{"formula": "amorphous AlF3", "case": "top Al atom (originally bonded to 5 F) carrying 3 CH3 (the surface has 3 F fewer), 1.39 nm² cell", "xc": "r2SCAN+rVV10", "remark": "a state may be metastable; one site of one small amorphous model", "Bader charge of the Al atom [e]": 2.50, "total Bader charge of the ligands [e]": -2.26, "outward displacement of the Al atom [Å]": 0.35, "length of the Al atom's shortest bond to the surface [Å]": 1.85, "number of the Al atom's remaining bonds to the surface": 2}